DFT results

| formula | symmetry | case | method | remark | transverse orbital magnetoresistance Δρ/ρ (averaged over three axes, with field times mean free path at 100 T nm) [%] | transverse orbital magnetoresistance Δρ/ρ (averaged over three axes, with field times mean free path at 1000 T nm) [%] | longitudinal orbital magnetoresistance Δρ/ρ (averaged over three axes, with field times mean free path at 100 T nm) [%] | longitudinal orbital magnetoresistance Δρ/ρ (averaged over three axes, with field times mean free path at 1000 T nm) [%] |
|---|---|---|---|---|---|---|---|---|
| In4 Sr1 | I4/mmm, no. 139 | DFT-r2SCAN optimised crystal structure | r2SCAN + Boltzmann transport with a constant mean free path | not checked against measurements | 6.1 | 94 | 3.3 | 37 |
| B1 Lu1 Ni4 | P6/mmm, no. 191 | DFT-r2SCAN optimised crystal structure | r2SCAN + SOC + Boltzmann transport with a constant mean free path | not checked against measurements | 2.7 | 57 | 1.4 | 27 |